First-principles data

With LDA, we obtain for a neutral H interstitial in SrAg2Zn (R3m) (32-atom cell) an electronic density of states near the Fermi level (within about 0.4 eV) of 0.420 states/eV per atom. With HSE, we obtain for substitutional Mn on the Si site in A15 Nb3Si (dopant: Mn, 25%) an electronic density of states near the Fermi level (within about 0.4 eV) of 0.681 states/eV per atom.